First-principles data

Crystal & Symmetry & Theory & Remark & Result \\
\hline
Ti3Au on amorphous SiO2 & - & r²SCAN with HSE06 band edges & a learned potential made the glass; doubtful & p-type barrier height 5.29 eV \\
fcc Au(111)/orthorhombic K2S3(010) contact & - & r²SCAN+rVV10 with HSE06 band edges & this method failed a lab check: a barrier's change between two metals on one substrate & n-type barrier height 1.09 eV; p-type barrier height 1.28 eV \\
Ge(110) covered by PtSi & - & DFT (r2SCAN) & - & interfacial energy γ 0.699 J/m2 \\
tetragonal Mo5Ge3(101)/hexagonal WC(11-20) interface & - & r²SCAN+rVV10 & - & work of separation 5.04 J/m2; closest atomic contact across the interface 1.96 Å; contact potential difference -0.376 eV \\
ordered Bi2Se1.5S1.5 & R3m & r²SCAN+rVV10 & - & crystal density 7.05 g/cc; formation energy ΔEcp relative to the most competing phases 9 meV atom⁻¹; cohesive energy 3.19 eV/atom \\
I41/amd YSi2(001) on P63mc ZnS(10-10) [4H polytype] & - & r²SCAN+rVV10 & this method failed a lab check: work of separation & work of separation 0.744 J/m2 \\
interface of In0.3125Ga0.6875As0.4375P0.5625 with Al0.875In0.125As on a (001) Al0.9375Ga0.0625As substrate & - & HSE06 with spin–orbit coupling & - & conduction-band offset (second layer minus the first layer) 0.162 eV; valence-band offset (first layer minus the second layer) 0.196 eV; calculated Eg(first layer) 1.53 eV; calculated Eg(second layer) 1.89 eV \\
hexagonal Ta3AlC2(0001)/cubic CoCr2O4(111) interface & - & r²SCAN+rVV10 & - & closest atomic contact across the interface 2.04 Å; interface dipole potential step ΔV 0.597 eV \\
cubic YZn(110)/half-Heusler HoNiSb(110) interface & - & r²SCAN+rVV10 & this method failed a lab check: work of separation & work of separation 2.29 J/m2 \\
Hf(0001) on Hf-ended SrHfO3(101) (orthorhombic perovskite structure) & - & r²SCAN+rVV10 with HSE06 band edges & - & n-type barrier height 1.76 eV \\
P63/mmc Hf(0001) on R-3m KLaS2(0001) & - & r²SCAN+rVV10 with HSE06 band edges & this method failed a lab check: a barrier's change between two metals on one substrate & n-type barrier height 3.07 eV; p-type barrier height 0.378 eV \\
I41/amd ZrSiO4(110) on Pm-3m BaSnO3(100) & - & r²SCAN+rVV10 with HSE06 band edges & - & valence-band offset (film minus the substrate) -0.948 eV; conduction-band offset (film minus the substrate) 2.96 eV \\